Computed values

Task: estimate the r2SCAN meta-GGA result for Y₉Mg₃C₂ (space group P3̄m1, #164).
Answer: electric field gradient Vzz at C 0.08 ×10²¹ V/m² and carbon electric field gradient (EFG) asymmetry parameter 0.00

Task: estimate the r2SCAN meta-GGA result for Hf₂ZrN (space group Cmmm, #65).
Answer: ε1 at 633 nm 0.21 and imaginary part of the dielectric function at 633 nm 23